DFT results

Calculations on Cu1 Hf5 Sb3(10-10) surface in P6_3/mcm with RPBE yield a non-dissociative H2O adsorption energy with the RPBE functional of -0.50 eV.